DFT results

InGaNAs in No. 156 by PET-OMat-S (machine-learned potential) => shear modulus (Hill average) 35.34 GPa, Young's modulus (Hill average) 92.30 GPa, elastic constant C11 143.9 GPa, elastic constant C12 52.51 GPa, elastic constant C13 38.53 GPa, elastic constant C33 166.5 GPa
BN (boron nitride), atomically thin sheet by GGA-PBEsol => ionization potential 5.90 eV
Na8TiSn3O12 in No. 5 by GGA-PBEsol => formation energy -1.94 eV/atom
CaCdI4 in No. 10, atomically thin sheet, 2 layers thick by PBE+D3(BJ) => electron affinity 4.09 eV
PtNi3Si4 in No. 6, Au_{Ni} center (site 2 of 3), 8.33% Au doping by r²SCAN => density of states within about 0.4 eV of the Fermi level 0.282 states/eV per atom
AuCuSb2 in P-3m1, Co substituting for Cu, 1 in 9 by GGA-PBE (remark: doubtful: it includes the strain energy of another functional's geometry) => substitution energy -0.02 eV
2H-lead(II) iodide, Bi_{Pb} center, -0.75% biaxial strain in the (0001) plane, 1/9 doping by LDA => calculated widest gap near the Fermi level 1.818 eV, calculated gap between filled and empty levels 0.000 eV [experiment: undoped PbI2 (P-3m1): band gap = 2.32 eV (298 K, direct)]
pyrite-type PtBi2 in Pa-3, (001) surface, 6.7 Å film by RPBE => density of states within about 0.2 eV of the Fermi level 0.306 states/eV per atom
ordered GaTe0.25Se0.75 in No. 156, neutral V_{Se} center (site 2 of 3), pure-element reservoirs, 32-atom supercell by PBE+D3(BJ) (remark: doubtful) => formation energy 3.05 eV
Cu2SnBi in P-6m2, neutral Bi-on-Cu antisite, 32-atom cell, from the pure elements by SCAN (remark: doubtful: it includes the strain energy of another functional's geometry) => formation energy 1.69 eV
CdGa2GeN4 in No. 82, Ag_{Cd} center, +1.5% biaxial strain in the (001) plane, 1/4 doping by GGA-PBEsol => substitution energy 2.08 eV
PdAl2 in Fm-3m, (111) surface, 13.7 Å film by EAM (force field) => surface energy 0.90 J/m2